Simulation summary

formula; case; theory; remark; out-of-plane polarisation at the film centre normalised to the bulk value [%]
(001)-oriented polar orthorhombic ZrO2 (space group Pca2_1) between short-circuited (110)-oriented tungsten electrodes; 8 cation planes thick, bcc W strained to fit the film, abrupt single-domain model, polarization counted from cubic fluorite, with 1/2 O added and 1/2 H added for each outermost cation at its top interface, polarized toward the top interface; r2SCAN+rVV10; not checked against measurements; 94